Q: What does r²SCAN give for the (110) surface of NbReS2Te2 (Imm2) (15.3 Å thick layer) (remark: doubtful: it includes the strain energy of another functional's geometry)?
A: The E_surf is 0.43 J m⁻².

Task: estimate the GGA-PBEsol result for a neutral Cd vacancy in CdRhF6 (R-3) (32 atoms per supercell, pure elements as reference).
Answer: E_f 4.55 eV

Task: estimate the r2SCAN+rVV10 result for Co2PdAl3 (P4/mmm).
Answer: computed electronic band gap 0.00 eV

Q: What does SevenNet-0 (machine-learned potential) give for Zn on the Pd site (15-fold site) in V3Pd4 (Cmmm) (1 out of 16)?
A: The substitutional energy is -0.01 eV.